Calculations on Sc6CuAuIn4 in No. 139 with GGA-PBEsol yield a bulk modulus of 83 GPa.

Calculations on ZrCuZn2 in F-43m with GGA-PBEsol yield a bulk modulus of 127 GPa.

Calculations on PdPtIn2 in No. 225 with BEEF-vdW yield a bulk modulus of 112 GPa.

With PET-OMat-S (machine-learned potential), we obtain for EuPtSn2Si in No. 107 a bulk modulus of 76 GPa.

With GGA-PBEsol, we obtain for Pt5AlGe in No. 123 a bulk modulus of 227 GPa.

Calculations on Ag2SnCdCl6 in No. 146 with GGA-PBEsol yield a bulk modulus of 44 GPa.

With rVV10, we obtain for SiGeBi2Se6 in No. 157 a bulk modulus of 28 GPa.

Calculations on TiW2Pt2Al3 in P4mm with GGA-PBEsol yield a bulk modulus of 193 GPa.

With GGA-PBEsol, we obtain for Au4SnSb in No. 123 a bulk modulus of 113 GPa.

Calculations on BaSr3Zn4O8 in Pm with GGA-PBEsol yield a bulk modulus of 102 GPa.

With EAM (force field), we obtain for CoAl4 in No. 166 a bulk modulus of 79 GPa.

Calculations on Li2ZnSnSe2Te2 in No. 5 with GGA-PBEsol yield a bulk modulus of 33 GPa.

Calculations on ScLaNi4 in No. 216 with PET-OMat-S (machine-learned potential) yield a bulk modulus of 115 GPa.

Calculations on Zr3Nb5Pd2 in No. 38 with PET-MAD-S 1.6 (machine-learned potential) yield a bulk modulus of 117 GPa.

With GGA-PBEsol, we obtain for SrHfAs2O8 in No. 164 a bulk modulus of 72 GPa.

With PET-MAD-S 1.6 (machine-learned potential), we obtain for Zr5Al in Cmmm a bulk modulus of 84 GPa.

With optB88-vdW, we obtain for Pb3CdSe3Te in No. 160 a bulk modulus of 46 GPa.

With PET-OMAD-S (machine-learned potential), we obtain for TiAuZnSi in No. 47 a bulk modulus of 134 GPa.

With GGA-PBEsol, we obtain for Ti4AsN2S in No. 187 a bulk modulus of 198 GPa.

Calculations on LaGaSe2 in P21 with HSE yield a bulk modulus of 54 GPa.

Calculations on VMo3 in No. 225 with HSE yield a bulk modulus of 272 GPa.

Calculations on Sr4SbCl5 in No. 71 with GGA-PBEsol yield a bulk modulus of 30 GPa.

With GGA-PBEsol, we obtain for NiPtAl2 in No. 225 a bulk modulus of 187 GPa.

With r²SCAN, we obtain for ZrRhSi in No. 62 a bulk modulus of 192 GPa.

Calculations on ZrTi3N2 in No. 74 with MACE-MPA-0 (machine-learned potential) yield a bulk modulus of 189 GPa.

Calculations on Y2Rh2Cu in No. 71 with r²SCAN yield a bulk modulus of 117 GPa.

Calculations on Fr2KYBr6 in No. 225 with GGA-PBEsol yield a bulk modulus of 15 GPa.

With GGA-PBEsol, we obtain for Ca2PdSn in P4/mmm a bulk modulus of 50 GPa.

Calculations on Fr3AtI2Br3Cl3 in No. 8 with GGA-PBEsol yield a bulk modulus of 11 GPa.

With GGA-PBEsol, we obtain for YRhAuCu in No. 47 a bulk modulus of 142 GPa.

With GGA-PBEsol, we obtain for Ba4SbI5 in No. 12 a bulk modulus of 9 GPa.

With GGA-PBEsol, we obtain for TiWMo2Si8 in P4/mmm a bulk modulus of 202 GPa.